First-principles data

When the reaction Al(C2H5)2(Cp)* → Al(C2H5)2* + (Cp)* on Al/Ni-terminated NiAl(110) is calculated with harmonic transition-state theory on optB88-vdW//rev-vdW-DF2 (remark: the same calculation in rev-vdW-DF2 missed its lab check on barriers; no saddle was found on the path), the log10 k_fwd (s⁻¹) at 200 °C is 12.4, the log10 k_fwd (s⁻¹) at 300 °C is 12.6, the log10 k_fwd (s⁻¹) at 400 °C is 12.8, the log10(k_rev/s⁻¹) at 300 °C, per site at unit coverages is 8.8 and the log₁₀ of the surface reaction probability per collision from the gas phase at 300 °C is 0.0.
When HCOOH* → CHOH* + O* on Mo(110) already carrying 8.9 × 10¹⁴ Cl adatoms/cm² (slab area 1.12 × 10⁻¹⁴ cm² per cell) is calculated with harmonic transition-state theory on optB88-vdW//rev-vdW-DF2 (remark: the same calculation in rev-vdW-DF2 missed its lab check on clean surfaces' barriers; the layer rearranges into a higher form than its reference, and a lower one may exist), the log10 k_fwd (s⁻¹) at 200 °C is 3.9, the log10 k_fwd (s⁻¹) at 300 °C is 4.9, the log10 k_fwd (s⁻¹) at 400 °C is 5.6 and the log10(k_rev/s⁻¹) at 300 °C, per site at unit coverages is 4.3.
When SiFI(ads) → SiF(ads) + I(ads) on Si-terminated IrSi(011) (axes b < a < c) is calculated with harmonic transition-state theory on RPBE//rev-vdW-DF2 (remark: the saddle has no imaginary mode on a rigid slab), the log10 k_fwd (s⁻¹) at 200 °C is 7.6, the log10 k_fwd (s⁻¹) at 300 °C is 8.4, the log10 k_fwd (s⁻¹) at 400 °C is 9.0 and the log10(k_rev/s⁻¹) at 300 °C, per site at unit coverages is 7.5.
When NH2* → NH* + H* on Rh(211) is calculated with harmonic transition-state theory on r2SCAN+rVV10//rev-vdW-DF2 (remark: the same calculation in rev-vdW-DF2 missed its lab check on barriers; the slab's lower magnetic state isn't used), the log10 k_fwd (s⁻¹) at 200 °C is 1.7, the log10 k_fwd (s⁻¹) at 300 °C is 3.7, the log10 k_fwd (s⁻¹) at 400 °C is 5.2 and the log10(k_rev/s⁻¹) at 300 °C, per site at unit coverages is 4.0.
We ran harmonic transition-state theory on optB88-vdW//rev-vdW-DF2 on the reaction Ru(acac)* + O* → Ru* + CH3C(O)2CHC(CH3)O* on Ru(0001) (acac: acetylacetonate) (remark: the same calculation in rev-vdW-DF2 missed its lab check on barriers; the saddle is only one stage's, and another may be higher; DFT didn't follow the whole path) and found that its log10(kf/s⁻¹) at 200 °C, per site at unit coverages is -7.2, its log10(kf/s⁻¹) at 300 °C, per site at unit coverages is -4.0, its log10(kf/s⁻¹) at 400 °C, per site at unit coverages is -1.8 and its log10(k_rev/s⁻¹) at 300 °C, per site at unit coverages is 7.3.
We ran harmonic transition-state theory on r2SCAN+rVV10//rev-vdW-DF2 on SiHF* → SiH* + F* on W(110) (remark: the same calculation in rev-vdW-DF2 missed its lab check on barriers) and found that its log10 k_fwd (s⁻¹) at 200 °C is 2.4, its log10 k_fwd (s⁻¹) at 300 °C is 4.2, its log10 k_fwd (s⁻¹) at 400 °C is 5.4 and its log10(k_rev/s⁻¹) at 300 °C, per site at unit coverages is 6.1.
We ran harmonic transition-state theory on r2SCAN+rVV10//rev-vdW-DF2 on the reaction CH3CH(CH)CH3* → CH3CH(C)CH3* + H* on Al/Co-terminated CoAl(110) (remark: the same calculation in rev-vdW-DF2 missed its lab check on barriers; the slab's lower magnetic state isn't used) and found that its log10 k_fwd (s⁻¹) at 200 °C is 13.0, its log10 k_fwd (s⁻¹) at 300 °C is 13.0, its log10 k_fwd (s⁻¹) at 400 °C is 13.0 and its log10(k_rev/s⁻¹) at 300 °C, per site at unit coverages is 5.9.
When Rh(CH3)Cl2* + H* -> RhCl2* + CH4* on Al/Rh-terminated RhAl (110) is calculated with harmonic transition-state theory on r2SCAN+rVV10//rev-vdW-DF2 (remark: the same calculation in rev-vdW-DF2 missed its lab check on barriers), the log10(kf/s⁻¹) at 200 °C, per site at unit coverages is 5.4, the log10(kf/s⁻¹) at 300 °C, per site at unit coverages is 6.8, the log10(kf/s⁻¹) at 400 °C, per site at unit coverages is 7.8 and the log10(k_rev/s⁻¹) at 300 °C, per site at unit coverages is 1.8.
We ran harmonic transition-state theory on RPBE//rev-vdW-DF2 on the reaction Mo(NH)Cl4* → Mo(HCl)NCl3* on Mo/N-terminated β-Mo2N(001) (remark: no saddle was found on the path) and found that its log10 k_fwd (s⁻¹) at 200 °C is 0.7, its log10 k_fwd (s⁻¹) at 300 °C is 3.3 and its log10 k_fwd (s⁻¹) at 400 °C is 5.1.
We ran harmonic transition-state theory on r2SCAN+rVV10//rev-vdW-DF2 on the reaction Ni(CO)* → Ni* + CO* on Ni/Si-terminated NiSi(111) (remark: the same calculation in rev-vdW-DF2 missed its lab check on barriers) and found that its log10 k_fwd (s⁻¹) at 200 °C is -2.9, its log10 k_fwd (s⁻¹) at 300 °C is -0.2, its log10 k_fwd (s⁻¹) at 400 °C is 1.7 and its log10(k_rev/s⁻¹) at 300 °C, per site at unit coverages is 8.7.
We ran harmonic transition-state theory on optB88-vdW//rev-vdW-DF2 on the reaction AlH3(N(CH3)3)* → AlH3* + N(CH3)3* on Al-terminated Al3Ta(110) (remark: the same calculation in rev-vdW-DF2 missed its lab check on barriers) and found that its log10 k_fwd (s⁻¹) at 200 °C is 7.6, its log10 k_fwd (s⁻¹) at 300 °C is 8.6, its log10 k_fwd (s⁻¹) at 400 °C is 9.3, its log10(k_rev/s⁻¹) at 300 °C, per site at unit coverages is 6.0 and its log₁₀ of the surface reaction probability per collision from the gas phase at 300 °C is 0.0.
When TiF_ads → Ti_ads + F_ads on the Si termination of C49-TiSi2(021) (unit cell with a < c < b) is calculated with harmonic transition-state theory on RPBE//rev-vdW-DF2, the log10 k_fwd (s⁻¹) at 200 °C is 1.2, the log10 k_fwd (s⁻¹) at 300 °C is 3.1, the log10 k_fwd (s⁻¹) at 400 °C is 4.5 and the log10(k_rev/s⁻¹) at 300 °C, per site at unit coverages is 13.0.
We ran harmonic transition-state theory on optB88-vdW//rev-vdW-DF2 on the reaction Al(Me-amd)* → Al* + Me-amd* on Ni(111) (Me-amd: N,N'-dimethylacetamidinate) (remark: the same calculation in rev-vdW-DF2 missed its lab check on barriers; DFT didn't follow the whole path) and found that its log10 k_fwd (s⁻¹) at 200 °C is 0.0, its log10 k_fwd (s⁻¹) at 300 °C is 1.9, its log10 k_fwd (s⁻¹) at 400 °C is 3.1 and its log10(k_rev/s⁻¹) at 300 °C, per site at unit coverages is 11.3.
When the reaction Al(N(CH3)2)2(EtCp)* → Al(N(CH3)2)(EtCp)* + N(CH3)2* on Al/Ir-terminated IrAl(110) is calculated with harmonic transition-state theory on r2SCAN+rVV10//rev-vdW-DF2 (remark: the same calculation in rev-vdW-DF2 missed its lab check on barriers), the log10 k_fwd (s⁻¹) at 200 °C is 1.3, the log10 k_fwd (s⁻¹) at 300 °C is 3.4, the log10 k_fwd (s⁻¹) at 400 °C is 4.9, the log10(k_rev/s⁻¹) at 300 °C, per site at unit coverages is 2.5 and the log₁₀ of the surface reaction probability per collision from the gas phase at 300 °C is 0.0.
We ran harmonic transition-state theory on r2SCAN+rVV10//rev-vdW-DF2 on the reaction Ta(N(CH3)2)4(NH2)* + H* → Ta(N(CH3)2)3(NH2)* + HN(CH3)2* on N-terminated ε-TaN(10-11) (remark: the same calculation in rev-vdW-DF2 missed its lab check on barriers; a much lower path may exist) and found that its log10(kf/s⁻¹) at 200 °C, per site at unit coverages is -19.0, its log10(kf/s⁻¹) at 300 °C, per site at unit coverages is -13.4, its log10(kf/s⁻¹) at 400 °C, per site at unit coverages is -9.4 and its log10(k_rev/s⁻¹) at 300 °C, per site at unit coverages is -24.6.
We ran harmonic transition-state theory on rev-vdW-DF2 on the reaction H2* + F* → HF* + H* on Si-terminated MnP-type RhSi(011) (axes b < a < c) (remark: this method missed its lab check on barriers; a lower path, on which other bonds change too, may exist) and found that its log10(kf/s⁻¹) at 200 °C, per site at unit coverages is -6.0, its log10(kf/s⁻¹) at 300 °C, per site at unit coverages is -3.4, its log10(kf/s⁻¹) at 400 °C, per site at unit coverages is -1.5 and its log10(k_rev/s⁻¹) at 300 °C, per site at unit coverages is 8.0.
When HCOOH* dissociation into HCO* and OH* on Co(0001) is calculated with harmonic transition-state theory on optB88-vdW//rev-vdW-DF2 (remark: the same calculation in rev-vdW-DF2 missed its lab check on barriers; the barrier may be far too high, as the path may not begin at the reactant's lowest pose), the log10 k_fwd (s⁻¹) at 200 °C is 5.7, the log10 k_fwd (s⁻¹) at 300 °C is 6.8, the log10 k_fwd (s⁻¹) at 400 °C is 7.6, the log10(k_rev/s⁻¹) at 300 °C, per site at unit coverages is 3.9 and the log₁₀ of the surface reaction probability per collision from the gas phase at 300 °C is -3.8.
When H2O(a) + Br(a) → HBr(a) + OH(a) on Mo3Si(110) (Si-terminated) is calculated with harmonic transition-state theory on RPBE//rev-vdW-DF2, the log10(kf/s⁻¹) at 200 °C, per site at unit coverages is 5.2, the log10(kf/s⁻¹) at 300 °C, per site at unit coverages is 6.5, the log10(kf/s⁻¹) at 400 °C, per site at unit coverages is 7.4 and the log10(k_rev/s⁻¹) at 300 °C, per site at unit coverages is 10.2.
When the decomposition of chemisorbed or physisorbed CH3OH to surface-bound CH3O and H on N/Ti-terminated TiN(100) is calculated with harmonic transition-state theory on rev-vdW-DF2 (remark: this method missed its lab check on barriers), the log10 k_fwd (s⁻¹) at 200 °C is 9.8, the log10 k_fwd (s⁻¹) at 300 °C is 10.2, the log10 k_fwd (s⁻¹) at 400 °C is 10.5, the log10(k_rev/s⁻¹) at 300 °C, per site at unit coverages is 6.7 and the log₁₀ of the surface reaction probability per collision from the gas phase at 300 °C is -0.4.
We ran harmonic transition-state theory on rev-vdW-DF2 on the reaction SiClF3* → SiClF2* + F* on Si-terminated PtSi(011) (axes b < a < c) (remark: this method missed its lab check on barriers) and found that its log10 k_fwd (s⁻¹) at 200 °C is 2.6, its log10 k_fwd (s⁻¹) at 300 °C is 4.3, its log10 k_fwd (s⁻¹) at 400 °C is 5.4, its log10(k_rev/s⁻¹) at 300 °C, per site at unit coverages is -5.3 and its log₁₀ of the surface reaction probability per collision from the gas phase at 300 °C is -9.4.
We ran harmonic transition-state theory on RPBE//rev-vdW-DF2 on the reaction Al(CH3CH(CH2)CH3)(Cp)* → Al(Cp)* + CH3CH(CH2)CH3* on Al-terminated γ-TiAl(110) (remark: no saddle, as the path falls straight to the products) and found that its log10 k_fwd (s⁻¹) at 200 °C is 13.0, its log10 k_fwd (s⁻¹) at 300 °C is 13.1, its log10 k_fwd (s⁻¹) at 400 °C is 13.0 and its log10(k_rev/s⁻¹) at 300 °C, per site at unit coverages is 9.2.
When decomposition of adsorbed Si(CH3)2(CHCH2) to adsorbed Si(CH3)2 and adsorbed CH2CH on Al-terminated θ-CuAl2(001) is calculated with harmonic transition-state theory on optB88-vdW//rev-vdW-DF2 (remark: the same calculation in rev-vdW-DF2 missed its lab check on barriers), the log10 k_fwd (s⁻¹) at 200 °C is 4.4, the log10 k_fwd (s⁻¹) at 300 °C is 6.0, the log10 k_fwd (s⁻¹) at 400 °C is 7.1 and the log10(k_rev/s⁻¹) at 300 °C, per site at unit coverages is 3.0.
We ran harmonic transition-state theory on optB88-vdW//rev-vdW-DF2 on the reaction MoH2Cp2* + H* → MoHCp2* + H2* on Si-terminated hexagonal MoSi2(10-11) (remark: the same calculation in rev-vdW-DF2 missed its lab check on barriers) and found that its log10(kf/s⁻¹) at 200 °C, per site at unit coverages is 2.9, its log10(kf/s⁻¹) at 300 °C, per site at unit coverages is 4.6 and its log10(kf/s⁻¹) at 400 °C, per site at unit coverages is 5.8.
When the reaction Ti(N(CH3)2)2* + H* → Ti(N(CH3)2)* + HN(CH3)2* on Si-terminated TiSi(210) (axes b < c < a) is calculated with harmonic transition-state theory on RPBE//rev-vdW-DF2 (remark: a lower minimum lies just before the saddle; only an estimate, as no saddle converged), the log10(kf/s⁻¹) at 200 °C, per site at unit coverages is 1.2, the log10(kf/s⁻¹) at 300 °C, per site at unit coverages is 3.3 and the log10(kf/s⁻¹) at 400 °C, per site at unit coverages is 4.8.
We ran harmonic transition-state theory on rev-vdW-DF2 on the reaction of Al(CH3CH(CH2)CH3)3Cl* with TiCl3* to form Al(CH3CH(CH2)CH3)2Cl* and Ti(CH3CH(CH2)CH3)Cl3* on aluminum-terminated Al3Ti(110) (remark: this method missed its lab check on barriers; only an estimate, as no saddle converged) and found that its log10(kf/s⁻¹) at 200 °C, per site at unit coverages is 3.9, its log10(kf/s⁻¹) at 300 °C, per site at unit coverages is 5.3, its log10(kf/s⁻¹) at 400 °C, per site at unit coverages is 6.2 and its log10(k_rev/s⁻¹) at 300 °C, per site at unit coverages is 0.9.
When the reaction SiI3CH2CHCH2* → SiI2CH2CHCH2* + I* on Ni-terminated δ-Ni2Si(100) (axes b < a < c) is calculated with harmonic transition-state theory on optB88-vdW//rev-vdW-DF2 (remark: the same calculation in rev-vdW-DF2 missed its lab check on barriers), the log10 k_fwd (s⁻¹) at 200 °C is 7.8, the log10 k_fwd (s⁻¹) at 300 °C is 8.7, the log10 k_fwd (s⁻¹) at 400 °C is 9.3, the log10(k_rev/s⁻¹) at 300 °C, per site at unit coverages is -9.7 and the log₁₀ of the surface reaction probability per collision from the gas phase at 300 °C is 0.0.
When SiF3_ads → SiF2_ads + F_ads on silicon-terminated tetragonal WSi2(112) is calculated with harmonic transition-state theory on rev-vdW-DF2 (remark: this method missed its lab check on barriers; the saddle has no imaginary mode on a rigid slab), the log10 k_fwd (s⁻¹) at 200 °C is 8.0, the log10 k_fwd (s⁻¹) at 300 °C is 8.7, the log10 k_fwd (s⁻¹) at 400 °C is 9.2 and the log10(k_rev/s⁻¹) at 300 °C, per site at unit coverages is 8.4.
We ran harmonic transition-state theory on r2SCAN+rVV10//rev-vdW-DF2 on the reaction AlH(N(CH3)3)* → Al(N(CH3)3)* + H* on Cu(111) (remark: the same calculation in rev-vdW-DF2 missed its lab check on barriers) and found that its log10 k_fwd (s⁻¹) at 200 °C is 11.2, its log10 k_fwd (s⁻¹) at 300 °C is 11.5, its log10 k_fwd (s⁻¹) at 400 °C is 11.7 and its log10(k_rev/s⁻¹) at 300 °C, per site at unit coverages is 11.5.
We ran harmonic transition-state theory on r2SCAN+rVV10//rev-vdW-DF2 on the surface reaction Co(PF3)4_ads → Co(PF3)3_ads + PF3_ads on CoSi2(111), Si termination (remark: the same calculation in rev-vdW-DF2 missed its lab check on barriers; the surface itself rearranges; the saddle is mainly another motion than the bond's breaking) and found that its log10 k_fwd (s⁻¹) at 200 °C is 11.4, its log10 k_fwd (s⁻¹) at 300 °C is 11.5 and its log10 k_fwd (s⁻¹) at 400 °C is 11.6.
We ran harmonic transition-state theory on RPBE//rev-vdW-DF2 on the NbH(a) → Nb(a) + H(a) dissociation step on the Si-terminated NbSi2(10-12) facet (remark: the surface itself rearranges) and found that its log10 k_fwd (s⁻¹) at 200 °C is 10.3, its log10 k_fwd (s⁻¹) at 300 °C is 10.8, its log10 k_fwd (s⁻¹) at 400 °C is 11.1 and its log10(k_rev/s⁻¹) at 300 °C, per site at unit coverages is 9.4.
We ran harmonic transition-state theory on rev-vdW-DF2 on SiH2OH_ads → SiHOH_ads + H_ads on silicon-terminated Mo5Si3(110) (remark: this method missed its lab check on barriers) and found that its log10 k_fwd (s⁻¹) at 200 °C is 7.0, its log10 k_fwd (s⁻¹) at 300 °C is 8.0, its log10 k_fwd (s⁻¹) at 400 °C is 8.8 and its log10(k_rev/s⁻¹) at 300 °C, per site at unit coverages is 7.3.